DFT results

Calculations on a pair made of a substitutional C impurity at the O site and a Cu interstitial in baddeleyite-type HfO2 (charge 0, at a 4-fold site of O, C1 symmetry) with PBEsol at r²SCAN's lattice yield a C–Cu bond length at the defect of 1.856 Å.